Computed values

Pt-doped stepped Ir(211) (one dopant atom on the Ir site 4.6 Å below the surface) was studied in rev-vdW-DF2, where its perpendicular height of platinum measured from the outermost atoms of the clean surface equals -4.59 angstrom, its off-site displacement of Pt equals 0.01 angstrom, its r(Pt–nearest Ir) equals 2.73 angstrom, its net Bader charge of Pt equals -0.15 e and its maximum displacement of the host atoms equals 0.02 angstrom.